Computed values

Compound	Space group	Method	Remark	Formation energy [eV/atom]	lab value
AlInO3	R32	MACE-MPA-0 (machine-learned potential)	-	-2.36	-
Sn6V4Nb2Y	C222	SCAN	doubtful: it includes the strain energy of another functional's geometry	-0.33	-
Nb3GaAl2N8	Pm	DFT (LDA)	doubtful: it includes the strain energy of another functional's geometry	-1.09	-
RuCoNi	P21/m	RPBE	doubtful: it includes the strain energy of another functional's geometry	0.18	-
SnGe2Si3N8	Pm	DFT-r2SCAN	-	-0.56	-
β-gallium sesquiselenide	-	r²SCAN+D3(BJ)	doubtful: it includes the strain energy of another functional's geometry	-0.69	Ga2Se3 (phase not stated): formation enthalpy = -406 kJ/mol (298 K, emf cell)
PtSn3Se7S	Cm	DFT-r2SCAN	doubtful: it includes the strain energy of another functional's geometry	-0.45	-
Al3YN4	Cmmm	vdW-DF-cx	-	-1.51	-
AgMo	P21/m	PET-OMat-S (machine-learned potential)	-	0.40	-
WIn3Al3O12	R3	DFT-r2SCAN	doubtful: it includes the strain energy of another functional's geometry	-2.43	-
WMoSe4	Pmma	r²SCAN+rVV10	doubtful: it includes the strain energy of another functional's geometry	-0.68	-
NiCoNbSi2	I-4m2	DFT-PBEsol	-	-0.63	-
AlB2-type zirconium boride	-	DFT-PBEsol	-	-1.08	formation enthalpy = -322.6 kJ/mol (C32, 298 K)
α-divanadium pentoxide	-	DFT-PBE	doubtful: it includes the strain energy of another functional's geometry	-2.24	formation enthalpy = -1559 kJ/mol (298 K)
AlTiO3	R3c	BLYP	doubtful: it includes the strain energy of another functional's geometry	-3.10	-
B1 scandium(III) nitride	-	PET-MAD-S 1.6+D3(BJ) (machine-learned potential)	-	-2.32	formation enthalpy = -284.5 kJ/mol, or -1.474 eV/atom (single crystal, 298 K)